First-principles data

Crystal; Case; Functional; Remark; Result
Sn impurity at the Σ9 (221)[1-10] symmetric tilt grain boundary in face-centered cubic Rh; 1 solute atom per 0.87 nm²; GGA-PBEsol; the same calculation in r2SCAN missed its lab check; segregation energy from a substitutional site in bulk Rh (negative if bound) (most stable site) -0.29 eV
Ge at the coincidence interface of Rh(111) with Al-terminated α-Al2O3(0001); one solute atom per 0.75 nm², matched at 3:1 surface cells, rotated by 30°, Al2O3 strained by -2.2% and -2.2%; r²SCAN; "not checked against measurements; an idealized interface, with no sites tried inside the Al2O3; the cell's two interfaces act on each other across the thin layer; the host has moments that may be an artifact"; segregation energy from a substitutional site in bulk Rh (negative if bound) (most stable site) -0.35 eV
Ge at the coincidence interface of Rh(111) with O-terminated α-quartz SiO2(0001); substituting for Rh 1.1 Å from the interface plane, one solute atom per 0.81 nm², matched at 13:4 surface cells, rotated by 13.9°, SiO2 strained by -1.5% and -1.5%; r²SCAN; "not checked against measurements; an idealized interface, with no sites tried inside the SiO2; may depend strongly on the coverage"; segregation energy from a substitutional site in bulk Rh (negative if bound) -0.38 eV
Ti at the Rh(111)/bcc Ta(110) coincidence interface; substituting on the most compressed Rh site, solute coverage 1 atom/0.75 nm², coincidence of 6:5 surface cells, twist angle 19.5°, in-plane strain in Ta of -0.4% and -2.4%; r²SCAN; "not checked against measurements; an idealized interface, with no sites tried inside the Ta"; segregation energy from a substitutional site in bulk Rh (negative if bound) 0.14 eV
interfacial Al at coincident Rh(111)/TiN(001); most open Rh site substituted (one solute per 1.00 nm²), 16:11 commensurate cells, misorientation 4.3°, TiN strains 2.4% and -0.8%; r²SCAN; "not checked against measurements; an idealized interface, with no sites tried inside the TiN"; segregation energy from a substitutional site in bulk Rh (negative if bound) -0.07 eV
Ta at the coincidence interface of Rh(111) with Ta-terminated WC-type TaN(0001); 1 solute per 1.00 nm², 16:13 surface unit cell match, twist angle 13.9°, TaN strain 1.5% and 1.5%; RPBE; "not checked against measurements; an idealized interface, with no sites tried inside the TaN"; segregation energy from a substitutional site in bulk Rh (negative if bound) (most stable site) 0.16 eV
Mg-doped Rh(111)/bilayer graphene coincidence interface; most compressed Rh site substituted, 1 solute/0.81 nm², supercell of 13:16 surface cells, relative rotation 13.9°, strain in graphene -1.6% and -1.6%; r2SCAN+rVV10; "not checked against measurements; an idealized interface, with no sites tried inside the graphene"; segregation energy from a substitutional site in bulk Rh (negative if bound) -0.33 eV
F at the coincidence interface of Rh(111) with β-Si3N4(0001); substituting for Rh 0.2 Å from the interface plane, one solute atom per 1.56 nm², matched at 25:3 surface cells, rotated by 30°, Si3N4 strained by 2% and 2%; r²SCAN; "not checked against measurements; an idealized interface, with no sites tried inside the Si3N4"; segregation energy from a substitutional site in bulk Rh (negative if bound) -3.27 eV